At the transition-state theory on ωB97M-V//r²SCAN+rVV10 level, AlCl3 adsorbed on methylated a-SiO2 (SiOCH model) with 2.8 Si-CH3 and 1.4 OH per nm² (1.45 nm² supercell) (remark: not checked against measurements; one patch of a glass that a learned potential made; the slab may have a lower form) shows an Arrhenius activation energy Ea,des for desorption of the intact molecule, T = 250 °C of 1.34 eV, a log10 of the rate coefficient for molecular desorption in s⁻¹ at 150 °C of 1.0, a log10 of the rate coefficient for molecular desorption in s⁻¹ at 250 °C of 4.1, a log10 of the rate coefficient for molecular desorption in s⁻¹ at 350 °C of 6.1 and a log10 of the rate coefficient for molecular desorption in s⁻¹ at 450 °C of 7.6.